DFT results

1. InGaZnO4 in the amorphous phase, In atom (with a share of the trapped electrons; neighbours O at 2.06, 2.14 and 2.25 Å; nearest metal Ga at 2.68 Å; 2.27 Å from the defect) at an O vacancy (charge 0; the missing O was bonded to 1 In, 1 Ga and 2 Zn; nearest metals Ga at 1.8 Å, In at 2.3 Å, Zn at 2.5 Å, Zn at 2.5 Å and Zn at 3.2 Å): LAK ΔSCF on r²SCAN geometries (remark: not checked against measurements; a learned potential made the glass) In 3d core-level shift (CLS) from the mean In binding energy in the pristine film 0.07 eV
2. gaseous Mg(NEt2)(OH)⁺, doublet, cation of: (diethylamido)(hydroxo)magnesium: ωB97X-D3(BJ) Mg–N interatomic distance 2.041 Å, Mg–O interatomic distance 1.730 Å, N–Mg–O angle 175 deg
3. polar orthorhombic (Pca21) ZrO2 with Y on 6.25% of the cation sites and compensating vacancies on 1.56% of the O sites, (111) film at -3% biaxial strain, one quasi-random Zr30Y2O63 cell, uniform polarization reversal through the tetragonal structure: r²SCAN+rVV10 (remark: not checked against measurements) ΔE between final and initial polarization states, E_final − E_initial, with dopants kept on their original sites 14.8 meV per formula unit, half the switched polarization along c 49.7 μC/cm2, out-of-plane spontaneous polarization 30.0 μC/cm2
4. amorphous InGaZnO_x (In/Ga/Zn molar ratio 1/1/2), 15 O atoms (those within 4 Å of the defect) at an O vacancy holding two H (charge 0; as two H on metals; the missing O was bonded to 2 In and 2 Zn; nearest metals Zn at 1.8 Å, In at 2.2 Å, In at 2.4 Å, Zn at 3.0 Å and Ga at 3.4 Å): r²SCAN (remark: not checked against measurements; a learned potential made the glass) site-averaged initial-state O 1s CLBE shift relative to the same sites without the defect 0.02 eV